* cubic O3Y2 (Ia-3), defect pair of Y-site Al and O-site N (Al(Y)–N(O)), charge -1, C1 symmetry, local vibrational mode: the only one found about its light atoms: RPBE at r2SCAN's lattice (remark: its lab check passed, but had no case like this; may lie within the host's longitudinal optical band) harm. freq. 641 cm-1
* (0001)-oriented β-Si3N4 with 6.0 NH2 and 6.0 NH surface species per nm², band of the Si-N stretch of NH2 bonded to Si (mixed with the motion of the slab's own bonds; rock of NH2 bonded to Si; 7 modes per cell) at the reacting site after the step N-MoF5* + NH3 → N-MoF4(NH2)* + HF (earlier: MoF6 binds at N-H and loses F as HF; one surface proton had also moved), 1.5 nm² cell: DFT-PBEsol (remark: such values missed their lab check in r2SCAN+rVV10; the product may have lower forms) harmonic vibrational frequency (intensity-weighted average) 862 cm-1
* otherwise H-covered Si(110), band of the bend of SiH bonded to three Si (4 modes per cell) at the reacting site after the step H2O(g) → OH* + H* (at two bonded surface atoms (bare Si and bare Si)), 1.3 nm² cell: DFT-PBEsol (remark: the product may have lower forms) harmonic vibrational frequency (intensity-weighted average) 599 cm-1
* HfO2 (Pca21), vacancy of O next to interstitial H, charge -3, at a 3-fold site of O, C1 symmetry, local vibrational mode: the highest of 3: RPBE at r2SCAN's lattice (remark: the structure may be metastable in r2SCAN) harm. freq. 1858 cm-1
* wurtzite GaN (P63mc), defect pair of Ga-site Be and a N-site vacancy (Be(Ga)–V(N)), charge +2, Cs symmetry, local vibrational mode: the highest of 5: HSE06 at r2SCAN's lattice harm. freq. 816 cm-1
* bare Ir(111), band of the rock of CH2 bonded to C and Ir (mixed with the rock of CH3 bonded to C; 2 modes per cell) at the reacting site after the step ZnEt* → Zn* + Et* (earlier: ZnEt2 dissociates at its bond to Et), 1.0 nm² cell: rev-vdW-DF2 (remark: such values missed their lab check in r2SCAN+rVV10; the product may have lower forms) harmonic vibrational frequency (intensity-weighted average) 640 cm-1
* SiO2(101) (α-cristobalite, 4.9 single silanols/nm²), gain peak (mostly the symmetric C-H stretch of CH3 bonded to N) in the infrared difference spectrum (after less before, reacting groups only, field normal to the surface, 20 cm-1 line width) of the step Ge-O-H* + Hf(NMe2)4 → Ge-O-Hf(NMe2)3* + HNMe2 (earlier: GeCl4 binds at O-H and loses Cl as HCl, then H2O replaces the grafted group's Cl with OH, releasing HCl (three times)), 1.6 nm² cell: r2SCAN+rVV10 (remark: such values missed their lab check in r2SCAN+rVV10; the product may have lower forms) harm. freq. 2936 cm-1
* hydroxylated α-Al2O3(0001) (15.3 bridging OH/nm²), band of the C-C stretch of CH3 bonded to C (mixed with the bend of OH bonded to two Al; twist of CH2 bonded to C and Ru; the higher in wavenumber of 2 such; one mode per cell) at the reacting site after the step Ru(dmbd)(CO)3 → Ru(dmbd)(CO)2* + CO (dmbd = 2,3-dimethylbutadiene), 1.4 nm² cell: r2SCAN+rVV10 (remark: such values missed their lab check in r2SCAN+rVV10; the product may have lower forms) harm. freq. 925 cm-1
* wurtzite AlN (P63mc), N on Al's site, charge +3, Cs symmetry, local vibrational mode: the highest of 2, mainly a stretch of N-N: DFT-r2SCAN harm. freq. 1111 cm-1, harmonic vibrational frequency with the defect's ¹⁴N replaced by ¹⁵N 1086 cm-1, harmonic frequency with ¹⁵N substituted for ¹⁴N at an N site 1.34 Å from the defect N atom 1103 cm-1
* amorphous InGaZnO4 with 6.9 OH per nm², band of the twist of SiH2 bonded to two O (mixed with the bend of OH bonded to two Zn; one mode per cell) at the reacting site after the step O-H* + O-SiH2(NHtBu)* → (O)2SiH2* + tBuNH2 (earlier: SiH2(NHtBu)2 binds at O-H and loses NHtBu as tBuNH2), 1.2 nm² cell: DFT-PBEsol (remark: such values missed their lab check in r2SCAN+rVV10; one small patch, and a learned potential made the glass; the product may have lower forms) harm. freq. 699 cm-1
* 4H-SiC (P63mc), Mg on Si's site next to Ti on Si's site, 4H polytype, charge -2, C1 symmetry, local vibrational mode: the 2nd highest of 5, mostly of atoms other than the defect's Mg, in a phonon gap: RPBE at r2SCAN's lattice (remark: its lab check passed, but had no case like this) harm. freq. 697 cm-1
* 2H-S2W (P63/mmc), defect pair of a W-site vacancy and H at an interstitial site (V(W)–H(i)), 2H polytype, at the measured lattice, charge 0, Cs symmetry, local vibrational mode: the 3rd highest of 3, a bend or wag of H across its bond to S: DFT-HSE06 harm. freq. 682 cm-1
* GaSb-I, defect pair of Sb-site Si and a Sb-site vacancy (Si(Sb)–V(Sb)), charge 0, C1 symmetry, local vibrational mode: the highest of 3: HSE06 at r2SCAN's lattice vibrational wavenumber in the harmonic approximation using a cell with 64 sites and a single k point 382 cm-1
* m-O2Zr, defect pair of O-site N and Zr-site Ti (N(O)–Ti(Zr)), charge +3, at a 3-fold site of O, C1 symmetry, local vibrational mode: the only one: DFT-r2SCAN (remark: its lab check passed, but had no case like this) harm. freq. 926 cm-1, harmonic vibrational frequency with the defect's ¹⁴N replaced by ¹⁵N 909 cm-1
* 2H-WSe2 (P63/mmc), N on Se's site next to a vacancy of Se, 2H polytype, at the measured lattice, charge 0, C1 but nearly C3v symmetry, local vibrational mode: the highest of 3, mainly a stretch of W-N: DFT-r2SCAN harm. freq. 704 cm-1, harmonic vibrational frequency with the defect's ¹⁴N replaced by ¹⁵N 681 cm-1
* Ge(111) with each topmost Ge atom capped by a single H, band of the Ge-H stretch of GeH bonded to three Ge (5 modes per cell) at the reacting site before the step Ge-H* + Hf(NMe2)4 → Ge-Hf(NMe2)3* + HNMe2, 1.2 nm² cell: rev-vdW-DF2 harmonic vibrational frequency (intensity-weighted average) 1958 cm-1
* hexagonal La2O3 (P-3m1), La-site C (C(La)), charge +1, at a 4-fold site of O, 4-fold site of O and a 4-fold site of O, C1 symmetry, local vibrational mode: the 6th highest of 6, mostly of atoms other than the defect's C: DFT-r2SCAN (remark: its lab check passed, but had no case like this; the structure may be metastable in r2SCAN) harm. freq. 658 cm-1, harmonic frequency with ¹³C substituted for ¹²C at the defect C atom 656 cm-1
* beta-Ga2O3, defect pair of O-site C and Ga-site Li (C(O)–Li(Ga)), charge +2, at a 6-fold site of Ga, 3-fold site of O and a 4-fold site of O, C1 symmetry, local vibrational mode: the 2nd highest of 3, mainly a stretch of O-C: PBEsol at r2SCAN's lattice (remark: its lab check passed, but had no case like this; the structure may be metastable in r2SCAN) harm. freq. 1264 cm-1
* zircon-type HfO4Si, defect pair of Si-site P and a Si antisite on the Hf site (P(Si)–Si(Hf)), charge -1, C1 symmetry, local vibrational mode: the only one, mainly a stretch of O-P: RPBE at r2SCAN's lattice (remark: its lab check passed, but had no case like this; may lie within the host's longitudinal optical band) harm. freq. 1149 cm-1
* C (Fd-3m), defect pair of Ge at a substitutional site and H at an interstitial site (Ge(C)–H(i)), charge +1, C1 symmetry, local vibrational mode: the 2nd highest of 2: HSE06 at r2SCAN's lattice vibrational wavenumber in the harmonic approximation using a cell with 96 sites and a single k point 1872 cm-1
* c-AsB, defect pair of As-site C and B-site Si (C(As)–Si(B)), charge 0, C3v symmetry, local vibrational mode: the 2nd highest of 9, 2-fold degenerate: HSE06 at r2SCAN's lattice (remark: may lie within the host's longitudinal optical band) vibrational wavenumber in the harmonic approximation using a cell with 64 sites and a single k point 794 cm-1
* adsorbate-free Al(111), band of the antisymmetric Al-F stretch of F bonded to two Al (one mode per cell) at the reacting site after the step MoF6 → MoF5* + F*, 1.1 nm² cell: rev-vdW-DF2 (remark: such values missed their lab check in r2SCAN+rVV10; the product may have lower forms) harm. freq. 349 cm-1
* H2S/zb-ZnS(110) (one molecule per top-layer Zn, 1/3 dissociated into SH and H), band of the rock of SH2 bonded to Zn (mixed with the wag of SH2 bonded to Zn; the higher in wavenumber of 2 such; one mode per cell) at the reacting site before the step S-H* + HfCl4 → S-HfCl3* + HCl, 1.2 nm² cell: DFT-PBEsol harm. freq. 698 cm-1
* Ru(0001) with a (2×2) O adlayer at quarter-monolayer coverage in hcp hollows, band of the bend of CH bonded to two C and Ru (mixed with the C-C stretch of CH bonded to two C and Ru; the 5th highest in wavenumber of 7 such; 2 modes per cell) at the reacting site after the step RuCp2 → Ru(C5H5)* + C5H5*, 1.0 nm² cell: rev-vdW-DF2 (remark: such values missed their lab check in r2SCAN+rVV10; another conformer than in r2SCAN+rVV10; the product may have lower forms) harmonic vibrational frequency (intensity-weighted average) 933 cm-1